With r²SCAN, we obtain for a regular arsenic-arsenic bond near the interface of Al2O3 with the arsenic-terminated (001) face of GaAs (1.0 Å into the GaAs from interface 1, the upper As-terminated (001) face of GaAs against Al2O3, total charge 0, reaction: among the atoms of As-As + HF, a step that breaks As-H and forms As-H) (remark: one path at one site in one model; a more direct path may be much lower; not checked against measurements) an energy at the top of the minimum-energy path relative to the unreacted neutral site and isolated HF of -0.47 eV.